Computed values

r2SCAN meta-GGA predicts that the calcium iridium indium nitride Ca2IrInN in P4/mmm, #123 has a calcium 3d density of states at the Fermi energy per eV per calcium atom of 0.28, an iridium 5d density of states at the Fermi energy per eV per iridium atom of 0.66, an indium 5s density of states at the Fermi energy per eV per indium atom of 0.11, an indium 5p density of states at the Fermi energy per eV per indium atom of 0.75 and a nitrogen 2p density of states at the Fermi energy per eV per nitrogen atom of 0.31.
r2SCAN meta-GGA gives the zirconium cobalt germanide Zr3Co2Ge4 in C2/m, #12 a zirconium 4d density of states at the Fermi energy per eV per zirconium atom of 0.36, a cobalt 3d density of states at the Fermi energy per eV per cobalt atom of 0.40, a germanium 4s density of states at the Fermi energy per eV per germanium atom of 0.010 and a germanium 4p density of states at the Fermi energy per eV per germanium atom of 0.075.
r2SCAN meta-GGA predicts that Sr2Pd5In3 intermetallic in Ibam, #72 has a strontium 4d density of states at the Fermi energy per eV per strontium atom of 0.31, a palladium 4d density of states at the Fermi energy per eV per palladium atom of 0.26, an indium 5s density of states at the Fermi energy per eV per indium atom of 0.078 and an indium 5p density of states at the Fermi energy per eV per indium atom of 0.58.
r²SCAN+rVV10 predicts that the gold neptunium iodide AuNpI6 in C2/m, #12 has a gold 5d density of states at the Fermi energy per eV per gold atom of 0.39, a neptunium 6d density of states at the Fermi energy per eV per neptunium atom of 0.006, a neptunium 5f density of states at the Fermi energy per eV per neptunium atom of 0.24 and an iodine 5p density of states at the Fermi energy per eV per iodine atom of 0.21.